Calculated properties

Ruddlesden–Popper La2Ag2Ti3O10; DFT-r2SCAN (remark: without LO-TO splitting); highest-frequency Γ mode without LO–TO splitting: 866 cm⁻¹
Ti6PtPb (#200); DFT-r2SCAN; formation energy: -0.40 eV atom⁻¹
KAsP2O7 (P-1), no spin; DFT-r2SCAN; V/N: 16.2 Å³ per atom
Cs5V2Se6 (#1); DFT-r2SCAN; V/N: 42.4 Å³ per atom